First-principles data

Q: What does r2SCAN give for the silver indium gallium selenide Ag3InGa2Se6 (C2/m, monoclinic) (+3% uniaxial strain along [100])?
A: The lattice constant a is 6.852 Å and the density is 6.795 g/cm³.

Task: estimate the r2SCAN result for Zn5In2S8 (I-4m2).
Answer: hole mass (harmonic mean over directions) 0.580 m_e

Task: estimate the PBEsol result for the manganese iron germanide MnFe2Ge3 (Cmmm, orthorhombic).
Answer: volume 14.0 Å³/atom

Q: What does rMS-RPBEl give for TiRh2Al5 (P2/m)?
A: The energy of formation is -0.54 eV/atom.

Q: What does vdW-DF-cx give for the Sr-Pt-Al compound Sr2PtAl (R3m, rhombohedral) (remark: doubtful: it includes the strain energy of another functional's geometry)?
A: The energy of formation is -0.64 eV/atom.

Task: estimate the PET-OMat-S (machine-learned potential) result for GaBAs2 (R3m, rhombohedral).
Answer: energy of formation 0.03 eV/atom

Q: What does PBEsol+DMFT give for H4MnO2F2 (C2/m, monoclinic)?
A: The largest lasting moment of a d shell in the paramagnet is 4.901 μB and the largest instantaneous moment of a d shell is 4.910 μB.

Q: What does PBEsol give for PdSiTe (Pca21, orthorhombic) (+3% biaxial strain in the (100) plane)?
A: The calculated band gap is 0.00 eV.

Q: What does SG4 give for the V-Co compound V2Co (I4/mcm, tetragonal)?
A: The volume is 12.2 Å³/atom.

Q: What does r2SCAN give for the barium strontium gold oxide Ba3SrAu2O (C2/m, monoclinic) (-1% uniaxial strain along [010])?
A: The longest distance from Sr to its first shell of neighbours is 2.498 Å and the mean transverse strain is 0.323 %.

Q: What does HSE06 give for the Ti-W-Al compound TiWAl10 (P312, trigonal) (+1.5% biaxial strain in the (0001) plane) (remark: doubtful)?
A: The largest spin moment on one atom is 0.853 μB.

Q: What does PBEsol give for the Fe-Ni compound FeNi5 (P4/mmm, tetragonal)?
A: The net moment is 0.94 μB/atom.

Task: estimate the r2SCAN result for the cobalt gold indium antimonide CoAuInSb (P-1, triclinic).
Answer: density 10.39 g/cm³, mean distance to the nearest neighbour 2.607 Å, lattice constant a 6.661 Å, lattice constant b 6.670 Å and lattice constant c 8.338 Å

Q: What does HSE06+D3 give for the bismuth bromide BiBr3 (R-3, rhombohedral)?
A: The calculated smallest direct gap is 3.655 eV, the shear modulus (Hill average) is 4.07 GPa, the Young's modulus (Hill average) is 10.47 GPa, the elastic constant C11 is 21.46 GPa, the elastic constant C12 is 9.58 GPa and the elastic constant C13 is 2.62 GPa.

Q: What does PBEsol give for the sodium indium oxide NaInO2 (I-42d, tetragonal)?
A: The hole mass (harmonic mean over directions) is 0.878 m_e.

Q: What does OFR2 give for Ag2CdSnSe2Te2 (Ama2, orthorhombic)?
A: The density of states within about 0.4 eV of the Fermi level is 0.377 states/eV per atom.

Task: estimate the r2SCAN result for the sodium molybdenum gallium fluoride NaMoGa2F6 (Fm-3m, cubic).
Answer: volume 15.1 Å³/atom

Q: What does HLE16 give for BaNiTe2O8 (R-3, rhombohedral) (spins parallel)?
A: The net moment is 0.17 μB/atom.

Q: What does HSE06+D3 give for C2H8ClNOGe (P-1) (at 3 GPa)?
A: The volume is 9.2 Å³/atom.

Q: What does vdW-DF3-opt2 give for K2SeCl4I2 (I4/mmm, tetragonal)?
A: The volume is 30.7 Å³/atom.

Q: What does WC give for As2Te3 (R-3c, rhombohedral) (on the lattice of Sb2Te3)?
A: The calculated smallest direct gap is 0.330 eV.
When unstrained As2Te3 (monoclinic, C2/m) is measured, the band gap is 1.0 eV (0 K).

Task: estimate the r2SCAN result for the Nb-Mo-Al compound Nb2MoAl (Pm-3m, cubic).
Answer: density 7.586 g/cm³, mean distance to the nearest neighbour 2.758 Å and lattice constant a 6.466 Å

Q: What does LAK give for ordered CdAs0.75P1.25 (P1, triclinic) (remark: doubtful: it includes the strain energy of another functional's geometry)?
A: The energy of formation is -0.20 eV/atom.

Q: What does PET-OMAD-S (machine-learned potential) give for MgAg2SnSe4 (I-42m) (+1.5% biaxial strain in the (110) plane)?
A: The energy relative to the unstrained cell is 2.771 meV/atom and the mean in-plane stress, positive in tension is 1.087 GPa.